The (311) surface plane of ordered Mg0.5Cd0.5Sb2 in F222 was studied in r2SCAN+rVV10 (remark: may be polar), where its surface energy equals 0.5 J/m².
Within r²SCAN, the (112) surface plane of PbBiZrNbO7 in P41 is found to have a surface energy of 0.8 J/m².